We ran r2SCAN+rVV10 on a surface Si atom (bonded to H and 2 Si; level with the adsorbate-free surface's top heavy atom) beside adsorbed atomic F on Si(100)-(2×1), with one H on each dimer atom (coverage 0.85 per nm²) (remark: a bond of the surface opens) and found that its r(Si-H) is 1.49 Å, its minimum Si–Si bond length is 2.31 Å and its largest bond length d(Si–Si) is 2.32 Å.